Q: What does r²SCAN give for silver thioaluminate (AgAlS₂) [P3m1]?
A: The energy spacing of the two uppermost valence bands is 0.00 eV.

Task: estimate the r²SCAN result for La₉YIn₂ [P4/mmm].
Answer: C11 48.2 GPa, C12 21.3 GPa, C13 23.6 GPa, C33 52.7 GPa, C44 23.8 GPa and C66 25.0 GPa

Task: estimate the r²SCAN result for GdYO₂ [R-3m].
Answer: formation energy -3.09 eV per atom

Task: estimate the r²SCAN result for YIrSn [Pnma].
Answer: interband contribution to ε_2 at 3 eV 13 and interband contribution to ε_2 at 5 eV 9.3

Task: estimate the r²SCAN+U+rVV10 result for KFe₂PdCl₈ [C2/m].
Answer: theoretical minimum direct band gap 1.00 eV

Q: What does r²SCAN give for Sr₂BiGaO₅ [Cmc2₁]?
A: The volume is 15.2 Å3/atom.

Q: What does r²SCAN give for Sc₄As₂SeS [P2/m]?
A: The formation energy is -1.81 eV per atom.

Task: estimate the r²SCAN result for Sr₂Zn₃Al [P-6m2] (remark: metallic, and in good metals electrons carry most of the heat).
Answer: B/G ratio 1.91, speed of longitudinal sound waves 3.95 km/s, speed of sound (transverse waves) 2.19 km/s, average sound speed v_avg 2.44 km/s, θ_Debye 247 K and amorphous limit of the lattice thermal conductivity 0.54 W/mK